DFT results

F at the Σ11 (113)[1-10] symmetric tilt grain boundary of fcc Cu, most stable site, one solute atom per 0.85 nm² by r²SCAN -> shortest F-Cu distance from the solute 2.09 Å, Bader charge of the F solute -0.76 e, Voronoi volume of the F solute 12.1 Å³